Simulation summary

Formula & Space group & Case & Method & Defect formation energy [eV] \\
\hline
ReB2-type ruthenium diboride & P6$_3$/mmc & neutral vacancy on the boron sublattice (V$_{\mathrm{B}}$), B-rich limit & r2SCAN meta-GGA & 0.52 \\
ZnV2O6 & Pbcn & neutral O vacancy, site 8d at 0.25 0.36 0.4, O-rich & r2SCAN meta-GGA & 3.26 \\
SrAl$_2$O$_4$ (strontium monoaluminate) & P2$_1$ & neutral vacancy on the aluminum sublattice (V$_{\mathrm{Al}}$), under Al-rich growth conditions, 2a site at x = 0.2, y = 0.32, z = 0.32 & r2SCAN meta-GGA & 12.44 \\
Ni$_3$(O$_2$)$_4$ & R$\bar{3}$ & neutral vacancy on the oxygen sublattice (V$_{\mathrm{O}}$), Wyckoff 6c, x = 0, y = 0, z = 0.09, oxygen-rich & r²SCAN+U & 1.07 \\